Calculated properties

According to r²SCAN+rVV10, a free-standing (011) film of 8 cation layers cut from polar orthorhombic (Pca21) ZrO2 (polar axis c, with 3 H2O taken up on each face per 38 Å² cell) (remark: not checked against measurements) has a cation-plane spacing d(1–2), numbered inwards from the face at the positive end of the polarisation of 1.653 Å, a cation-plane spacing d(2–3), numbered inwards from the face at the positive end of the polarisation of 1.850 Å, a cation-plane spacing d(3–4), numbered inwards from the face at the positive end of the polarisation of 1.807 Å, a cation-plane spacing d(4–5), numbered inwards from the face at the positive end of the polarisation of 1.810 Å, a cation-plane spacing d(5–6), numbered inwards from the face at the positive end of the polarisation of 1.804 Å and a cation-plane spacing d(6–7), numbered inwards from the face at the positive end of the polarisation of 1.774 Å.
According to r²SCAN+rVV10, a free-standing (010) film of 6 cation layers cut from monoclinic (P21/c) Hf0.5Zr0.5O2 (Hf and Zr in alternate planes, 2×1 cell, bare) (remark: not checked against measurements) has an out-of-plane distance between metal-ion layers 1 and 2, numbered from each free surface and averaged over the two of 2.396 Å, an out-of-plane distance between metal-ion layers 2 and 3, numbered from each free surface and averaged over the two of 2.656 Å and an out-of-plane distance between metal-ion layers 3 and 4, numbered from each free surface and averaged over the two of 2.586 Å.
According to r²SCAN+rVV10, a free-standing (001) slab of nonpolar orthorhombic (Pbcn) HfO2 with 2 cation layers (Miller indices referred to a 4.9 × 5.7 × 5.2 Å cell, clean surface) (remark: not checked against measurements; the film left that phase as it relaxed, and what it became depends on the search) has an out-of-plane distance between metal-ion layers 1 and 2, numbered from each free surface and averaged over the two of 2.731 Å.